Formula	Space group	System	Theory	Remark	Result
monoclinic HfO2	P21/c	Co on Hf's site, with the pure elements as reservoirs	rev-vdW-DF2 with HSE06 band edges	not checked against measurements	formation energy ΔEf with the Fermi level at the center of the bandgap 8.72 eV; favoured charge state with the Fermi energy at the middle of the band gap -2 e
zincblende GaSb	F-43m, #216	P_i, chemical potentials referenced to the elemental phases	HSE06	an unsure finite-size correction; not converged with the cell's size; a lower state may be missing; not checked against measurements	formation energy ΔEf with the Fermi level at the center of the bandgap 2.76 eV; favoured charge state with the Fermi energy at the middle of the band gap 0.00 e; defect formation energy at the valence band maximum (q = 0) 2.76 eV
beta-Si3N4	-	C_N, 2c Wyckoff site, 3 Si neighbors at an average of 1.73 Å, chemical potentials referenced to the elemental phases (Δμi = 0)	HSE06	not checked against measurements	formation energy ΔEf with the Fermi level at the center of the bandgap 3.18 eV; favoured charge state with the Fermi energy at the middle of the band gap -1 e; defect formation energy at the valence band maximum (q = +1) 2.48 eV; defect formation energy at the valence band maximum (q = 0) 3.61 eV; defect formation energy at the valence band maximum (q = -1) 6.07 eV
wurtzite ZnO	P6_3mc, #186	Li_i, chemical potentials referenced to the elemental phases	HSE06	a lower state may be missing; not checked against measurements	formation energy ΔEf with the Fermi level at the center of the bandgap -1.56 eV; favoured charge state with the Fermi energy at the middle of the band gap 1 e; defect formation energy at the valence band maximum (q = +1) -2.83 eV
tetragonal perovskite BaTiO3	-	B_Ti, chemical potentials referenced to the elemental phases	rev-vdW-DF2 with HSE06 band edges	the perfect host is probably unstable at 0 K; not checked against measurements	formation energy ΔEf with the Fermi level at the center of the bandgap 4.41 eV; favoured charge state with the Fermi energy at the middle of the band gap -1 e
zincblende GaP	F-43m, #216	Ni_Ga, chemical potentials referenced to the elemental phases	HSE06	a hybrid suits this metal reservoir poorly; not checked against measurements	formation energy ΔEf with the Fermi level at the center of the bandgap 0.93 eV; favoured charge state with the Fermi energy at the middle of the band gap -1 e; defect formation energy at the valence band maximum (q = 0) 1.66 eV; defect formation energy at the valence band maximum (q = -1) 2.06 eV; defect formation energy at the valence band maximum (q = -2) 3.74 eV
B4C	Cm, #8	Co_i, chemical potentials referenced to the elemental phases	HSE06	a lower state may be missing; a hybrid suits this metal reservoir poorly; not checked against measurements	formation energy ΔEf with the Fermi level at the center of the bandgap 3.05 eV; favoured charge state with the Fermi energy at the middle of the band gap 0.00 e; defect formation energy at the valence band maximum (q = +2) 0.75 eV; defect formation energy at the valence band maximum (q = +1) 1.34 eV; defect formation energy at the valence band maximum (q = 0) 3.05 eV; defect formation energy at the valence band maximum (q = -1) 5.75 eV
zincblende InP	F-43m, #216	Si_i, chemical potentials referenced to the elemental phases	r²SCAN+rVV10 with HSE06 band edges	a lower state may be missing; not checked against measurements	formation energy ΔEf with the Fermi level at the center of the bandgap 2.88 eV; favoured charge state with the Fermi energy at the middle of the band gap 2 e